Relaxed structures from a DFT study of Si on P's site at the P core of the 30° Shockley partial in GaP (F-43m)

They can include metastable forms and reference structures, such as a clean host or a free molecule. Learned potentials proposed many of the starting structures, and made any amorphous part.

The defect in the dipole's cell (Ga288P287Si, charge -1), relaxed in r2SCAN:
576
Lattice="20.6184 -18.908 0.9328 19.5518 18.908 -0.8187 0 0 15.4207" pbc="T T T"
P 12.015 9.047 -0.344
Ga 27.612 9.827 -0.274
P 16.537 5.903 -0.175
Ga 25.436 6.668 -0.196
P 18.741 9.037 -0.156
P 25.404 9.02 -0.199
Ga 14.26 9.824 -0.223
P 14.286 12.19 -0.198
P 21.068 2.741 -0.067
Ga 16.601 3.548 -0.112
Ga 23.284 3.527 -0.091
P 23.219 5.884 -0.144
Ga 18.767 6.679 -0.143
Ga 20.969 9.818 -0.15
P 20.97 12.177 -0.116
Ga 16.529 12.97 -0.126
Ga 23.193 12.961 -0.143
P 23.212 15.321 -0.071
Ga 21.176 0.383 0.045
P 16.591 15.331 -0.042
Ga 18.833 16.132 -0.017
P 12.49 -0.429 0.14
Ga 14.629 0.411 0.051
Ga 25.827 -2.746 0.23
Ga 12.48 -2.803 0.274
P 28.168 -6.669 0.388
P 30.426 -3.449 0.388
Ga 10.323 -6.062 0.45
Ga 30.408 -5.835 0.48
Si 10.358 -3.759 0.459
P 8.071 -6.755 0.573
Ga 5.872 -2.792 0.688
Ga 32.694 -2.702 0.826
P 5.907 -0.409 0.822
Ga 3.763 0.423 0.928
P 39.644 -0.407 1.06
Ga 37.442 0.395 1.118
P 32.869 -0.356 1.228
P 4.058 2.774 1.157
Ga 6.328 3.548 1.222
P 6.383 5.91 1.321
Ga 33.165 3.602 1.441
P 33.201 5.949 1.477
Ga 8.639 6.663 1.5
P 9.204 -0.597 1.619
P 10.985 2.699 1.623
P 30.953 2.885 1.609
Ga 28.759 6.731 1.611
P 28.744 9.073 1.631
Ga 10.894 9.861 1.558
Ga 13.211 3.532 1.73
P 13.161 5.895 1.658
P 26.559 5.9 1.724
Ga 15.4 6.679 1.738
P 15.386 9.041 1.717
Ga 24.301 9.814 1.736
P 17.724 2.748 1.84
P 24.405 2.746 1.84
Ga 19.947 3.531 1.85
Ga 26.615 3.54 1.777
P 19.884 5.889 1.793
Ga 22.108 6.672 1.784
P 22.079 9.03 1.774
Ga 17.622 9.821 1.77
P 17.637 12.183 1.804
P 24.297 12.171 1.767
Ga 19.869 12.969 1.822
P 28.887 -0.391 1.883
Ga 24.534 0.388 1.937
P 19.917 15.331 1.903
Ga 22.146 16.129 1.884
P 15.652 -0.4 2.031
P 22.322 -0.404 1.973
Ga 11.297 0.367 1.983
Ga 17.858 0.391 1.992
P 18.012 -16.143 2.121
Ga 20.235 -15.344 2.09
P 20.235 -3.544 2.108
Ga 15.784 -2.763 2.143
Ga 22.457 -2.76 2.11
P 20.296 -12.983 2.164
Ga 15.863 -12.18 2.222
Ga 22.528 -12.197 2.176
P 15.866 -9.825 2.244
P 22.549 -9.834 2.203
Ga 24.785 -9.051 2.246
Ga 18.085 -9.042 2.203
P 18.065 -6.685 2.187
P 24.777 -6.688 2.22
Ga 20.287 -5.902 2.172
P 13.592 -3.552 2.22
P 26.973 -3.535 2.199
Ga 29.205 -2.709 2.239
Ga 30.941 0.628 2.241
Ga 13.6 -5.911 2.262
Ga 27.014 -5.896 2.289
Ga 9.191 -2.913 2.298
P 29.279 -9.862 2.392
Ga 11.426 -9.083 2.382
P 11.407 -6.751 2.402
P 31.533 -6.666 2.443
Ga 6.963 -5.95 2.504
P 6.963 -3.599 2.579
Ga 7.228 0.395 2.62
Ga 33.786 -5.911 2.652
P 33.838 -3.549 2.735
Ga 36.104 -2.778 2.826
P 2.734 -0.408 2.862
Ga 0.538 0.402 2.918
P 36.339 -0.419 3.027
Ga 34.147 0.361 3.125
P 7.496 2.717 3.138
P 34.25 2.751 3.326
Ga 32.101 6.713 3.429
Ga 9.778 3.445 3.475
Ga 29.887 3.696 3.549
P 9.774 5.838 3.459
P 29.859 6.017 3.54
P 12.014 9.045 3.513
Ga 12.012 6.664 3.561
Ga 14.257 9.828 3.633
Ga 27.636 9.841 3.574
P 14.348 2.74 3.7
P 27.727 2.757 3.698
Ga 16.584 3.527 3.747
P 16.527 5.889 3.681
P 23.23 5.892 3.709
Ga 18.76 6.671 3.713
Ga 25.448 6.685 3.656
P 18.74 9.032 3.699
P 25.419 9.042 3.653
Ga 20.97 9.818 3.705
P 14.277 12.195 3.66
P 20.979 12.181 3.738
Ga 16.521 12.97 3.734
Ga 23.206 12.97 3.709
Ga 27.801 0.374 3.827
P 21.075 2.745 3.786
Ga 23.289 3.533 3.762
P 16.574 15.331 3.823
P 23.247 15.335 3.787
Ga 18.813 16.129 3.842
P 19.005 -0.402 3.911
P 25.605 -0.404 3.904
Ga 14.468 0.386 3.926
Ga 21.209 0.388 3.892
P 21.333 -16.138 4.012
Ga 23.572 -15.34 4.024
Ga 19.121 -2.76 4.031
P 12.227 -0.421 4.032
Ga 16.904 -15.349 4.065
P 16.962 -12.984 4.133
P 23.641 -12.979 4.107
Ga 19.184 -12.195 4.1
P 19.199 -9.833 4.128
Ga 21.426 -9.048 4.127
P 21.411 -6.688 4.109
Ga 16.951 -5.906 4.118
Ga 23.641 -5.907 4.133
P 16.915 -3.549 4.064
P 23.589 -3.549 4.061
Ga 12.432 -2.78 4.124
Ga 25.817 -2.755 4.093
Ga 25.883 -12.197 4.171
P 25.915 -9.83 4.188
Ga 14.758 -9.049 4.185
P 14.737 -6.696 4.172
P 28.171 -6.666 4.243
P 30.441 -3.444 4.238
P 12.553 -9.859 4.275
Ga 28.159 -9.044 4.293
Ga 10.267 -5.891 4.305
Ga 30.413 -5.832 4.333
P 10.209 -3.5 4.337
P 8.064 -6.715 4.423
Ga 5.927 -2.791 4.538
P 6.189 -0.42 4.627
Ga 32.731 -2.734 4.668
Ga 31.01 0.624 4.723
Ga 3.947 0.395 4.75
P 39.58 -0.409 4.932
Ga 37.381 0.397 5.001
P 4.09 2.76 5.002
P 33.06 -0.414 5.073
Ga 6.348 3.534 5.061
P 6.393 5.902 5.165
Ga 33.188 3.604 5.278
P 33.212 5.949 5.336
Ga 8.644 6.663 5.348
P 30.99 2.868 5.426
Ga 10.893 9.862 5.413
P 10.941 2.67 5.503
P 13.148 5.874 5.517
Ga 28.756 6.74 5.49
P 28.743 9.083 5.494
Ga 13.19 3.503 5.595
Ga 26.607 3.546 5.613
P 19.886 5.888 5.646
P 26.556 5.907 5.579
Ga 15.391 6.666 5.593
Ga 22.11 6.671 5.636
P 15.381 9.032 5.57
P 22.079 9.028 5.628
Ga 17.619 9.815 5.623
Ga 24.302 9.81 5.592
P 24.291 12.165 5.627
P 29.065 -0.341 5.728
P 17.727 2.746 5.691
P 24.399 2.748 5.696
Ga 19.949 3.529 5.702
P 17.637 12.177 5.655
Ga 19.869 12.968 5.673
P 19.918 15.33 5.749
Ga 22.146 16.134 5.726
P 15.669 -0.407 5.828
P 22.302 -0.405 5.844
Ga 17.872 0.389 5.811
Ga 24.503 0.389 5.818
Ga 20.224 -15.343 5.948
P 17.998 -16.142 5.98
P 20.292 -12.981 6.021
Ga 22.523 -12.19 6.032
P 18.067 -6.686 6.049
Ga 20.288 -5.904 6.032
P 13.574 -3.567 6.039
P 20.237 -3.545 5.972
Ga 15.777 -2.767 5.971
Ga 22.456 -2.761 5.971
Ga 11.175 0.356 6.038
Ga 15.87 -12.179 6.076
P 15.871 -9.825 6.105
P 22.55 -9.828 6.058
Ga 18.089 -9.043 6.062
Ga 24.787 -9.045 6.104
P 24.785 -6.68 6.075
Ga 13.615 -5.925 6.101
Ga 27.024 -5.884 6.143
P 26.996 -3.518 6.051
Ga 29.234 -2.677 6.087
P 29.28 -9.864 6.245
Ga 11.422 -9.077 6.193
P 11.406 -6.731 6.187
P 31.529 -6.665 6.3
Ga 6.956 -5.968 6.375
Ga 9.165 -2.894 6.377
Ga 33.78 -5.909 6.517
P 6.949 -3.621 6.457
P 33.825 -3.546 6.614
P 2.765 -0.401 6.65
Ga 36.086 -2.767 6.693
Ga 0.563 0.402 6.724
Ga 7.084 0.404 6.681
P 36.27 -0.404 6.925
Ga 34.06 0.417 7.048
P 7.461 2.736 7.013
P 9.156 -0.599 7.062
P 34.239 2.78 7.193
Ga 9.756 3.46 7.347
P 9.765 5.846 7.317
Ga 32.091 6.727 7.278
Ga 29.894 3.594 7.383
P 29.874 5.952 7.386
Ga 12.008 6.665 7.416
P 12.013 9.044 7.366
Ga 27.624 9.834 7.436
P 27.71 2.775 7.542
P 16.532 5.895 7.535
Ga 25.442 6.675 7.515
P 25.412 9.032 7.511
Ga 14.259 9.822 7.487
P 14.284 12.188 7.513
Ga 27.88 0.422 7.62
P 14.37 2.739 7.554
P 21.069 2.742 7.643
Ga 16.595 3.537 7.599
Ga 23.286 3.531 7.619
P 23.223 5.889 7.566
Ga 18.764 6.674 7.567
P 18.739 9.033 7.554
Ga 20.968 9.815 7.56
P 20.969 12.175 7.594
Ga 16.527 12.969 7.585
Ga 23.192 12.959 7.567
P 23.208 15.319 7.639
P 25.666 -0.392 7.73
P 16.587 15.33 7.668
Ga 18.827 16.132 7.692
P 18.964 -0.4 7.773
Ga 14.623 0.391 7.762
Ga 21.177 0.384 7.755
P 21.341 -16.139 7.857
Ga 16.904 -15.346 7.928
Ga 23.581 -15.344 7.867
P 16.885 -3.544 7.914
P 23.601 -3.542 7.914
Ga 19.1 -2.758 7.883
Ga 25.83 -2.745 7.941
P 12.469 -0.446 7.851
P 16.964 -12.983 7.991
P 23.644 -12.982 7.953
Ga 19.185 -12.194 7.958
Ga 25.889 -12.208 8.02
P 19.204 -9.833 7.984
P 25.916 -9.838 8.041
Ga 14.748 -9.047 8.04
Ga 21.43 -9.047 7.984
P 14.723 -6.69 8.033
P 21.418 -6.687 7.964
Ga 16.94 -5.904 7.973
Ga 23.648 -5.902 7.987
Ga 12.494 -2.815 7.987
P 12.528 -9.826 8.122
Ga 28.158 -9.049 8.147
P 28.168 -6.67 8.099
P 30.426 -3.449 8.099
Ga 10.321 -6.062 8.161
Ga 30.407 -5.835 8.191
P 10.346 -3.748 8.166
P 8.07 -6.735 8.282
Ga 5.864 -2.794 8.399
Ga 32.694 -2.702 8.537
P 5.908 -0.414 8.533
Ga 3.761 0.422 8.639
P 39.643 -0.407 8.77
Ga 37.44 0.395 8.828
P 32.869 -0.357 8.938
P 4.06 2.772 8.867
Ga 6.331 3.54 8.932
P 6.384 5.905 9.03
Ga 33.167 3.599 9.15
P 33.204 5.945 9.183
Ga 8.639 6.661 9.211
P 9.213 -0.606 9.325
P 10.984 2.693 9.336
P 30.954 2.884 9.319
Ga 28.761 6.733 9.322
P 28.745 9.078 9.344
Ga 10.893 9.86 9.269
Ga 13.211 3.526 9.443
P 13.16 5.89 9.368
P 26.561 5.904 9.434
Ga 15.399 6.676 9.448
P 15.384 9.039 9.427
Ga 24.303 9.814 9.449
P 24.406 2.748 9.55
Ga 26.616 3.542 9.487
P 19.884 5.888 9.503
Ga 22.109 6.672 9.494
P 22.08 9.03 9.484
Ga 17.621 9.819 9.48
P 17.635 12.181 9.514
P 24.296 12.171 9.477
Ga 19.867 12.968 9.532
P 28.887 -0.391 9.593
Ga 24.535 0.389 9.647
P 17.722 2.746 9.55
Ga 19.946 3.53 9.56
P 19.91 15.33 9.61
Ga 22.136 16.129 9.591
P 15.648 -0.401 9.745
P 22.323 -0.403 9.683
Ga 11.305 0.366 9.71
Ga 17.857 0.389 9.702
P 18.012 -16.144 9.832
Ga 20.234 -15.345 9.8
P 20.238 -3.544 9.815
Ga 15.775 -2.762 9.844
Ga 22.459 -2.759 9.819
P 20.297 -12.983 9.875
Ga 15.865 -12.182 9.931
Ga 22.527 -12.197 9.886
P 22.55 -9.834 9.914
Ga 18.088 -9.044 9.913
P 18.068 -6.686 9.897
P 24.778 -6.688 9.931
Ga 20.29 -5.902 9.882
P 13.571 -3.561 9.935
P 26.974 -3.535 9.91
Ga 29.206 -2.709 9.95
P 15.869 -9.827 9.955
Ga 24.785 -9.051 9.957
Ga 13.611 -5.921 9.975
Ga 27.014 -5.896 10
Ga 9.198 -2.897 10.014
Ga 30.941 0.627 9.951
P 29.278 -9.864 10.102
Ga 11.422 -9.073 10.082
P 11.404 -6.726 10.112
P 31.532 -6.667 10.153
Ga 6.962 -5.957 10.228
P 6.973 -3.605 10.274
Ga 7.215 0.385 10.343
Ga 33.785 -5.912 10.363
P 33.837 -3.55 10.446
Ga 36.102 -2.778 10.537
P 2.731 -0.409 10.571
Ga 0.536 0.402 10.628
P 36.339 -0.419 10.738
Ga 34.146 0.361 10.836
P 7.5 2.709 10.847
P 34.249 2.751 11.036
Ga 32.101 6.714 11.13
Ga 9.782 3.442 11.192
P 9.774 5.835 11.169
P 29.859 6.017 11.249
P 12.014 9.044 11.222
Ga 29.887 3.696 11.258
Ga 12.012 6.663 11.271
Ga 14.257 9.827 11.343
Ga 27.636 9.842 11.292
P 14.348 2.74 11.413
P 27.727 2.757 11.407
P 16.527 5.889 11.391
P 23.23 5.892 11.419
Ga 18.76 6.671 11.423
Ga 25.448 6.685 11.367
P 18.74 9.032 11.409
P 25.419 9.042 11.366
Ga 20.969 9.818 11.416
P 14.277 12.195 11.37
P 20.979 12.18 11.447
Ga 16.52 12.97 11.444
Ga 23.206 12.97 11.423
Ga 27.801 0.375 11.536
P 21.075 2.745 11.496
Ga 16.585 3.527 11.459
Ga 23.289 3.533 11.472
P 16.573 15.331 11.533
P 23.242 15.335 11.484
P 19.004 -0.401 11.62
P 25.605 -0.404 11.614
Ga 14.468 0.386 11.645
Ga 21.209 0.388 11.601
Ga 18.812 16.13 11.554
P 21.333 -16.138 11.722
Ga 23.572 -15.341 11.734
Ga 19.119 -2.759 11.733
Ga 16.904 -15.348 11.776
P 16.962 -12.984 11.844
P 23.641 -12.979 11.817
Ga 19.183 -12.194 11.811
P 19.199 -9.832 11.839
Ga 21.425 -9.048 11.837
P 21.41 -6.688 11.819
Ga 16.951 -5.906 11.826
Ga 23.641 -5.907 11.843
P 16.912 -3.548 11.761
P 23.588 -3.548 11.771
Ga 25.817 -2.754 11.803
P 12.228 -0.419 11.756
Ga 25.884 -12.198 11.88
P 25.915 -9.83 11.898
Ga 14.759 -9.049 11.893
P 14.738 -6.695 11.887
P 30.441 -3.444 11.949
Ga 12.434 -2.779 11.858
P 12.553 -9.859 11.969
Ga 28.159 -9.045 12.003
P 28.171 -6.666 11.953
Ga 10.267 -5.892 12.036
Ga 30.413 -5.832 12.044
P 10.211 -3.502 12.026
P 8.064 -6.714 12.143
Ga 5.922 -2.79 12.246
P 6.185 -0.42 12.345
Ga 32.731 -2.733 12.38
Ga 31.01 0.624 12.433
Ga 3.944 0.395 12.46
P 39.579 -0.408 12.642
Ga 37.38 0.398 12.712
P 4.089 2.761 12.712
P 33.06 -0.413 12.784
Ga 6.347 3.534 12.771
P 6.394 5.902 12.873
Ga 33.186 3.607 12.987
P 33.209 5.953 13.043
P 30.989 2.869 13.136
Ga 8.644 6.663 13.059
Ga 10.894 9.863 13.123
P 10.943 2.671 13.216
P 13.15 5.878 13.227
Ga 28.755 6.739 13.2
P 28.743 9.079 13.207
Ga 13.19 3.507 13.307
Ga 26.606 3.544 13.323
P 26.555 5.904 13.289
Ga 15.392 6.669 13.303
Ga 22.11 6.671 13.346
P 15.382 9.034 13.28
P 22.078 9.028 13.338
Ga 17.621 9.816 13.333
Ga 24.3 9.811 13.304
P 24.292 12.165 13.338
P 29.065 -0.341 13.438
P 17.73 2.749 13.402
P 24.398 2.746 13.406
Ga 19.951 3.531 13.412
P 19.886 5.889 13.356
P 17.639 12.178 13.365
Ga 19.871 12.968 13.383
Ga 22.152 16.134 13.435
P 15.673 -0.404 13.541
Ga 17.873 0.391 13.521
Ga 24.502 0.388 13.528
P 19.922 15.331 13.457
P 22.3 -0.406 13.554
P 17.998 -16.141 13.69
Ga 20.224 -15.342 13.658
P 20.292 -12.98 13.732
Ga 22.523 -12.189 13.743
Ga 20.285 -5.903 13.741
P 20.231 -3.545 13.679
Ga 15.784 -2.766 13.674
Ga 22.452 -2.762 13.679
Ga 15.868 -12.177 13.786
P 15.868 -9.823 13.816
P 22.55 -9.828 13.769
Ga 18.086 -9.041 13.772
Ga 24.786 -9.044 13.814
P 18.064 -6.684 13.759
P 24.785 -6.68 13.786
Ga 13.605 -5.917 13.814
P 13.594 -3.558 13.755
P 26.995 -3.518 13.761
Ga 29.234 -2.677 13.798
Ga 11.166 0.356 13.77
Ga 11.426 -9.087 13.893
P 11.411 -6.756 13.896
Ga 27.024 -5.884 13.854
P 29.28 -9.863 13.955
P 31.53 -6.665 14.01
Ga 6.958 -5.959 14.101
Ga 9.161 -2.908 14.095
Ga 33.781 -5.909 14.228
P 6.934 -3.614 14.153
P 33.826 -3.545 14.325
Ga 36.087 -2.766 14.404
P 2.765 -0.401 14.361
Ga 0.563 0.403 14.434
Ga 7.09 0.417 14.398
P 36.27 -0.403 14.635
P 7.457 2.749 14.725
P 9.146 -0.594 14.769
Ga 34.059 0.42 14.758
P 34.237 2.784 14.903
P 9.765 5.85 15.027
Ga 32.091 6.728 14.989
Ga 9.756 3.464 15.058
Ga 29.893 3.594 15.093
P 29.874 5.95 15.096
Ga 12.008 6.668 15.126
Ga 27.879 0.421 15.33
P 14.38 2.757 15.264
P 27.709 2.773 15.253
P 25.665 -0.393 15.441
P 18.964 -0.4 15.484
P 21.341 -16.139 15.567
Ga 16.903 -15.344 15.638
Ga 23.581 -15.343 15.577
P 16.886 -3.541 15.625
P 23.597 -3.542 15.623
Ga 19.099 -2.759 15.593
P 16.961 -12.981 15.701
P 23.644 -12.981 15.663
Ga 19.183 -12.193 15.668
Ga 25.889 -12.207 15.729
P 19.201 -9.832 15.694
Ga 21.428 -9.046 15.694
P 14.719 -6.687 15.743
P 21.415 -6.686 15.674
Ga 16.935 -5.901 15.684
Ga 23.646 -5.902 15.697
P 12.526 -9.829 15.833
P 25.916 -9.837 15.751
Ga 14.743 -9.043 15.751
Ga 28.159 -9.048 15.857
